We ran r²SCAN on Ca$_3$Rh$_4$Ge$_{13}$ (space group #223) and found that its magnetic moment is 0.0 μ_B/atom.
When B2 TaRu is calculated with r²SCAN, the E$_{form}$ is -0.3 eV atom⁻¹.